DFT results

- cubic TiTaMoRh [F-43m]: r²SCAN lattice parameter a 6.299 Å, ρ 11.37 g/cm³, mean distance to the closest neighbouring atom 2.727 Å
- cubic WRu3 [Pm-3m]: r²SCAN lattice parameter a 3.833 Å, ρ 14.36 g/cm³, mean distance to the closest neighbouring atom 2.710 Å
- MgScRh [P-62m]: r²SCAN lattice parameter a 7.034 Å, unit-cell parameter c 3.834 Å, ρ 5.221 g/cm³, mean distance to the closest neighbouring atom 2.708 Å
- tetragonal IrNiCu [I4mm]: r²SCAN lattice parameter a 2.624 Å, unit-cell parameter c 10.63 Å, ρ 14.27 g/cm³, mean distance to the closest neighbouring atom 2.523 Å, shortest bond length from Cu to its first coordination sphere 2.518 Å, maximum first-shell bond length around copper 2.649 Å
- WC-type MoN [P-6m2]: r²SCAN lattice parameter a 2.862 Å, unit-cell parameter c 2.841 Å, ρ 9.063 g/cm³, mean distance to the closest neighbouring atom 2.179 Å; vs measured: a = 2.86, c = 2.804 Å (WC type); MoN (phase not stated): density 9180 kg/m³
- rhombohedral IGZO [R3m]: r²SCAN lattice parameter a 3.319 Å, unit-cell parameter c 25.81 Å, ρ 6.351 g/cm³, mean distance to the closest neighbouring atom 1.986 Å, shortest bond length from O to its first coordination sphere 1.916 Å, maximum first-shell bond length around oxygen 2.197 Å; vs measured: InGaZnO4 (amorphous): density 5.9 g/cm³ (film, X-ray reflectivity)
- rhombohedral PdNiO2 [R-3m], biaxially strained by +0.5% in the (0001) plane: r²SCAN lattice parameter a 2.873 Å, unit-cell parameter c 17.86 Å, ρ 7.692 g/cm³, mean distance to the closest neighbouring atom 1.944 Å, shortest bond length from Ni to its first coordination sphere 1.925 Å, maximum first-shell bond length around nickel 1.925 Å
- tetragonal Cr2Mn3Al [P4/mmm], at 10 GPa: r²SCAN lattice parameter a 2.776 Å, unit-cell parameter c 8.416 Å, ρ 7.571 g/cm³, mean distance to the closest neighbouring atom 2.370 Å, shortest bond length from Al to its first coordination sphere 2.494 Å, maximum first-shell bond length around aluminum 2.785 Å
- GaAl4N2P3 [I-4m2]: r²SCAN lattice parameter a 3.579 Å, unit-cell parameter c 24.60 Å, ρ 3.147 g/cm³, mean distance to the closest neighbouring atom 2.121 Å
- rhombohedral ordered Cd0.25Zn0.75S0.75Se0.25 [R3m]: r²SCAN lattice parameter a 7.902 Å, unit-cell parameter c 9.631 Å, ρ 4.627 g/cm³, mean distance to the closest neighbouring atom 2.386 Å
- AcCuF6 [C2/m], at 7.5 GPa: HSE06 lattice parameter a 6.057 Å, b-axis length 7.002 Å, unit-cell parameter c 4.627 Å, ρ 7.020 g/cm³, mean distance to the closest neighbouring atom 1.945 Å, shortest bond length from Ac to its first coordination sphere 2.592 Å
- monoclinic tin sesquisulfide [C2/m]: rVV10 lattice parameter a 6.819 Å, b-axis length 3.949 Å, unit-cell parameter c 9.001 Å, ρ 4.571 g/cm³, mean distance to the closest neighbouring atom 2.702 Å, avg. distance from S to its 3 NNs 2.732 Å; vs measured: Sn2S3 (ottemannite, Pnma): density 4.806 g/cm³ (calculated from X-ray cell)
- rhombohedral ordered Zn0.5Hg0.5TiO3 [R3], uniaxial [0001] strain of +1.2%: r²SCAN lattice parameter a 5.191 Å, unit-cell parameter c 14.52 Å, ρ 6.731 g/cm³, mean distance to the closest neighbouring atom 1.935 Å, shortest bond length from Ti to its first coordination sphere 1.879 Å, maximum first-shell bond length around titanium 2.094 Å
- rhombohedral ordered Sc0.75Al0.25N [R-3m], biaxially strained by +1% in the (0001) plane: PBEsol lattice parameter a 3.128 Å, unit-cell parameter c 30.04 Å, ρ 4.265 g/cm³, mean distance to the closest neighbouring atom 2.186 Å, shortest bond length from Sc to its first coordination sphere 2.219 Å, maximum first-shell bond length around scandium 2.224 Å
- triclinic GdAlTe2 [P1]: PBEsol lattice parameter a 4.185 Å, b-axis length 4.287 Å, unit-cell parameter c 6.125 Å, ρ 7.066 g/cm³, mean distance to the closest neighbouring atom 2.843 Å, avg. distance from Gd to its 9 NNs 3.153 Å
- tetragonal Mg3Cu2Tl [P4/mmm]: r²SCAN (remark: doubtful: the k-mesh, or the interpolation on it, may be too coarse) lattice parameter a 3.143 Å, unit-cell parameter c 11.04 Å
- orthorhombic ordered Ba0.75Ca0.25Te [Cmmm], biaxially strained by +1% in the (001) plane: r²SCAN lattice parameter a 9.866 Å, b-axis length 13.95 Å, unit-cell parameter c 4.848 Å, ρ 4.792 g/cm³, mean distance to the closest neighbouring atom 3.409 Å, shortest bond length from Ca to its first coordination sphere 3.344 Å
- MgNiO2 [Pmmm], -4.5% uniaxial strain along [001]: HSE06 lattice parameter a 2.993 Å, b-axis length 2.995 Å, unit-cell parameter c 3.988 Å, ρ 5.342 g/cm³, mean distance to the closest neighbouring atom 1.994 Å, shortest bond length from Mg to its first coordination sphere 1.994 Å
- 2H-copper aluminum oxide: r²SCAN lattice parameter a 2.843 Å, unit-cell parameter c 11.31 Å, ρ 5.138 g/cm³, mean distance to the closest neighbouring atom 1.875 Å, avg. distance from Al to its 6 NNs 1.903 Å; vs measured: a = 2.863, c = 11.314 Å (delafossite, 2H); CuAlO2 (rhombohedral, R-3m): density 5.104 g/cm³ (X-ray)
- rhombohedral Hg7Se6Te [R3m], at 1.5 GPa: r²SCAN lattice parameter a 4.370 Å, unit-cell parameter c 74.95 Å, ρ 8.061 g/cm³, mean distance to the closest neighbouring atom 2.660 Å, shortest bond length from Hg to its first coordination sphere 2.625 Å, maximum first-shell bond length around mercury 2.810 Å
- Mg2Hg2S3Se [R3m], -2% biaxial strain in the (11-20) plane: HSE06 lattice parameter a 4.108 Å, unit-cell parameter c 39.63 Å, ρ 5.273 g/cm³, mean distance to the closest neighbouring atom 2.486 Å, shortest bond length from Mg to its first coordination sphere 2.433 Å, maximum first-shell bond length around magnesium 2.559 Å
- rhombohedral ordered Sc0.25In0.25Al0.5N [R3m], biaxially strained by +1.5% in the (0001) plane: r²SCAN lattice parameter a 3.107 Å, unit-cell parameter c 29.91 Å, ρ 5.377 g/cm³, mean distance to the closest neighbouring atom 2.157 Å, shortest bond length from Sc to its first coordination sphere 2.209 Å, maximum first-shell bond length around scandium 2.224 Å
- In4GaAsSb4 [R3m], at 4.5 GPa: r²SCAN lattice parameter a 4.395 Å, unit-cell parameter c 53.99 Å, ρ 6.017 g/cm³, mean distance to the closest neighbouring atom 2.657 Å, shortest bond length from As to its first coordination sphere 2.586 Å, maximum first-shell bond length around arsenic 2.646 Å
- monoclinic Ba3Mg2As4 [C2/m], at 3 GPa: r²SCAN lattice parameter a 16.86 Å, b-axis length 4.499 Å, unit-cell parameter c 7.167 Å, ρ 5.016 g/cm³, mean distance to the closest neighbouring atom 2.814 Å, shortest bond length from Ba to its first coordination sphere 3.237 Å